Calculated properties

Formula, Symmetry, System, Method, Average volume per atom [Å3/atom]
SnSi3O8, "C2/m, #12", -, r2SCAN, 8.8
CsCd4P3, "R-3m, #166", -, r2SCAN, 26.3
WTiAl10, "P312, #149", -2% uniaxial strain along [0001], PET-OMAD-S (machine-learned potential), 15.3
rubidium hexafluorosilicate, "Fm-3m, #225", -, SevenNet-0 (machine-learned potential), 17.7